{"formula": "Ag2SeSrTe", "sg": "P3m1", "xc": "HSE06", "high-frequency dielectric constant": 7.04, "refraction index": 2.65, "birefringence": 0.029, "reflectance in the transparent region below the gap": 0.205, "electronic polarisability [Å³ per formula unit]": 21.2}
{"formula": "Ba2DyNbO6", "sg": "Fm-3m", "xc": "r²SCAN", "remark": "has imaginary modes", "high-frequency dielectric constant": 4.45, "refraction index": 2.11, "birefringence": 0.000, "reflectance in the transparent region below the gap": 0.127, "electronic polarisability [Å³ per formula unit]": 19.3, "highest longitudinal-optic (LO) polar mode frequency [cm^-1]": 702}
{"formula": "augelite Al2H3O7P", "xc": "HSE06", "high-frequency dielectric constant": 2.43, "refraction index": 1.56, "birefringence": 0.023, "reflectance in the transparent region below the gap": 0.048, "electronic polarisability [Å³ per formula unit]": 9.54, "experiment": "refractive index = 1.576 (augelite, at 589 nm, biaxial), size of the birefringence = 0.017 (augelite)"}
{"formula": "Li2O2", "sg": "Pnma", "xc": "r²SCAN", "high-frequency dielectric constant": 2.74, "ionic dielectric constant ε_ion": 5.73, "refraction index": 1.65, "birefringence": 0.308, "reflectance in the transparent region below the gap": 0.061, "electronic polarisability [Å³ per formula unit]": 2.82}
{"formula": "Rb2AgTaS4", "sg": "Fddd", "xc": "r2SCAN and r2SCAN+rVV10", "high-frequency dielectric constant": 3.86, "ionic dielectric constant ε_ion": 2.60, "refraction index": 1.96, "birefringence": 0.273, "reflectance in the transparent region below the gap": 0.106, "electronic polarisability [Å³ per formula unit]": 27.0}
{"formula": "La3ScO6", "sg": "R-3", "xc": "r²SCAN", "high-frequency dielectric constant": 4.10, "ionic dielectric constant ε_ion": 14.1, "refraction index": 2.03, "birefringence": 0.035, "reflectance in the transparent region below the gap": 0.115, "electronic polarisability [Å³ per formula unit]": 20.0}
{"formula": "O12P3TaTi", "sg": "R3c", "xc": "HSE06", "high-frequency dielectric constant": 3.10, "refraction index": 1.76, "birefringence": 0.035, "reflectance in the transparent region below the gap": 0.076, "electronic polarisability [Å³ per formula unit]": 23.2}
{"formula": "CrLaS3", "sg": "Pnma", "xc": "r2SCAN and PBEsol+U", "high-frequency dielectric constant": 11.5, "ionic dielectric constant ε_ion": 9.67, "refraction index": 3.39, "birefringence": 0.355, "reflectance in the transparent region below the gap": 0.296, "electronic polarisability [Å³ per formula unit]": 18.4}